| Formula | Symmetry | Case | Theory | Remark | Formation energy relative to that of Re's most stable site (extreme Ru-rich limit, where a native defect costs no energy) [eV] | Formation energy relative to that of Re's most stable site (extreme Al-rich limit, where a native defect costs no energy) [eV] | Formation energy relative to that of Re's most stable site (chemical potentials midway between their two extremes) [eV] |
|---|---|---|---|---|---|---|---|
| RuAl | Pm-3m, No. 221 | point defect Re_Ru | r2SCAN meta-GGA | not checked against measurements; it's magnetic in only some functionals | 2.37 | 0.47 | 1.42 |